Simulation summary

Q: What does DFT-r2SCAN give for monoclinic CuCoBa4O6 (C2/m)?
A: The avg. distance from Cu to its 4 NNs is 2.211 angstrom and the avg. distance from Co to its 4 NNs is 1.846 angstrom.

Task: estimate the DFT-HSE06 result for monoclinic CdAgCuSiS2Te2 (C2).
Answer: avg. distance from Cu to its 4 NNs 2.476 angstrom and avg. distance from Ag to its 4 NNs 2.675 angstrom

Task: estimate the DFT-r2SCAN result for monoclinic SnZnCu2S2Se2 (C2).
Answer: avg. distance from Cu to its 4 NNs 2.355 angstrom